Computed values

r2SCAN+D4 run on GeAs2Se4 (space group R-3m), (0001) surface plane finished: ionisation energy = 5.34 eV
r²SCAN run on HfGe2O6 (space group C2/c), (1 1 -1) surface plane finished: ionisation energy = 7.96 eV
r²SCAN run on VO5As (space group P2_1/c), (0 1 0) surface plane finished: ionisation energy = 8.51 eV
r²SCAN run on GaZn2O2N (space group Cmc2_1), (0 1 0) surface plane finished: ionisation energy = 5.83 eV
r²SCAN run on Na2PbB2O6 (space group R-3), (0001) surface plane finished: ionisation energy = 4.25 eV
r2SCAN+rVV10 run on C8O4Se2 (space group Pnnm), (1 0 1) surface plane finished: ionisation energy = 6.00 eV
r²SCAN run on Cs3Ag3Bi2 (space group R-3m), (0001) surface finished: ionisation energy = 2.64 eV
r2SCAN+rVV10 run on Pt2RbTe3 (space group R-3m), (0001) surface plane finished: ionisation energy = 3.51 eV
r²SCAN run on Zn3Rb2S4 (space group Ibam), (0 0 1) surface plane finished: ionisation energy = 2.76 eV
r²SCAN run on NiAg2F4 (space group P2_1/c), (1 0 0) surface plane finished: ionisation energy = 5.49 eV
r2SCAN+U run on MnAgF4 (space group P2_1/c), (1 1 -1) surface plane finished: ionisation energy = 7.21 eV
r²SCAN run on AlGaAsP (space group R3m), (11-20) surface plane finished: ionisation energy = 5.56 eV
r2SCAN+rVV10 run on Sn2As2Te5 (space group P-3m1), (0001) surface plane finished: ionisation energy = 4.96 eV
r2SCAN+rVV10 run on alpha-Ba2P2O7, (0 1 1) surface plane finished: ionisation energy = 5.16 eV
r²SCAN run on K2SnSe3 (space group P21/c), (100) surface finished: ionisation energy = 4.75 eV
r2SCAN+rVV10 run on AlZnSbTe (space group P3m1), (11-20) surface plane finished: ionisation energy = 5.05 eV
r²SCAN run on SrReN3 (space group C2/c), (110) surface finished: ionisation energy = 4.97 eV
r²SCAN run on In4CdAs4Se (space group R3m), (11-20) surface plane finished: ionisation energy = 5.21 eV
r2SCAN+rVV10 run on CdCs2Te2 (space group Ibam), (0 1 0) surface plane finished: ionisation energy = 3.75 eV
r2SCAN+rVV10 run on LiTeBr4 (space group Cccm), (0 1 1) surface plane finished: ionisation energy = 6.30 eV
r2SCAN+rVV10 run on Rb3I2Br (space group Immm), (0 1 0) surface plane finished: ionisation energy = 5.77 eV
r²SCAN run on ZnAgPO4 (space group P2_1/c), (1 0 -2) surface plane finished: ionisation energy = 6.39 eV
r²SCAN run on CdPtF6 (space group R-3), (01-12) surface finished: ionisation energy = 8.51 eV
r²SCAN run on CuDyOSe (space group P4/nmm), (1 0 2) surface plane (remark: 4f levels left out) finished: ionisation energy = 3.97 eV